diamond cubic Si (space group Fd-3m, #227), (Al_Si–In_Si) defect complex, charge -1, spin 1/2, about C3v symmetry, nucleus: Si with 4 Si at 2.35 to 2.36 Å, 5.81 Å from the atom with the most spin, mean of 3 alike by r²SCAN on HSE06 geometries (remark: the isotropic part lacks core polarization) → Fermi-contact hyperfine coupling a for silicon-29 -10.5 MHz, anisotropic ²⁹Si hyperfine constant b (A∥ = a + 2b) -1.64 MHz